Simulation summary

SrZrF6 (P312, No. 149) by rev-vdW-DF2 → volume 18.7 Å³ per atom
CaZn2Ga2 (Fmmm, No. 69) by HSE06 → computed Eg 0.00 eV
Ti4CN2O (P2/m, No. 10) by HSE12s → computed Eg 0.00 eV
Ba2H3Br (P-3m1, No. 164), +1.5% shear strain between [11-20] and [1-100] by G0W0+BSE → BSE refractive index at 589 nm 2.172